DFT results

According to DD-PBE0 on HSE06 geometries, phosphorus substituting for silicon adjacent to beryllium substituting for silicon in 4H-SiC (4H polytype, charge 0, spin 1/2, on the hexagonal site of Si and the quasi-cubic site of Si, about C1 symmetry, nucleus: Be with 3 C at 1.81 to 1.87 Å, part of the defect, 2.28 Å from the atom with the most spin) has an isotropic ⁹Be hyperfine coupling a of 2.08 MHz, an axial ⁹Be hyperfine coupling b (A∥ = a + 2b) of -1.41 MHz, a quadrupole coupling eQVzz/h of ⁹Be of 1.60 MHz and a net spin on the atom (in its Voronoi cell) of 0.056 electrons.

According to BEEF-vdW on rev-vdW-DF2 geometries, an ordered monolayer of the carboxylic acid C5H10O2 (R-COOH → RCOO* + ½ H2, R = butyl) on bare (111)-oriented aluminum surface (grafting density 3.63 molecules/nm², 1 per simulation cell) (remark: not checked against measurements; a thicker slab binds a little more weakly) has a reaction energy per molecule (from the uncoated surface and the gas, negative if favourable) of -1.82 eV.

At the r2SCAN meta-GGA level, an O atom (bonded to 2 In, 1 Ga and 1 Zn; 3.54 Å from the defect) at an O vacancy (charge 0; the missing O was bonded to 2 In, 1 Ga and 1 Zn; nearest metals In at 1.7 Å, Ga at 1.8 Å, Zn at 2.2 Å, In at 2.4 Å and In at 3.4 Å) in amorphous multicomponent oxide with In, Ga and Zn cations in a mole ratio of 3:2:1 (remark: such values missed their lab check; a learned potential made the glass) shows a quadrupole coupling C_Q of ¹⁷O of 2.67 MHz and a field-gradient asymmetry η of 0.18.

According to DFT (PBEsol), the band of the antisymmetric Mo-C stretch of C bonded to three Mo and O (mixed with the skeletal bend at C bonded to three Mo and O; one mode per cell) at the reacting site after the step W(CO)6 → W(CO)5* + CO* on Mo(110) with no preadsorbed species (1.1 nm² supercell) (remark: not checked against measurements; the product may have lower forms) has an infrared intensity (per cell, field normal to the surface) of 0.1 km/mol.